First-principles data

YSc2AlN4 in Cmmm by GGA-PBE (remark: doubtful: the cell and its end members may not have kept one structure) -> energy relative to the composition-weighted average of YSc₃N₄ and YAl₃N₄ in their Cmmm forms 24.68 meV/atom